DFT results

## ZB InP
HSE06 results
d(In–P) for the 4 closest P atoms: 2.56 Å
force constant k of the In–P stretch (4 nearest P atoms): 5.8 eV/Å²